DFT results

LAK gives GeC$_7$ (P$\bar{4}$3m) a formation energy per atom of 0.77 eV atom⁻¹.
DFT (PBE) predicts that Fe3Co4Mn5 (Pmmm) (remark: doubtful) has a formation energy per atom of -0.01 eV atom⁻¹.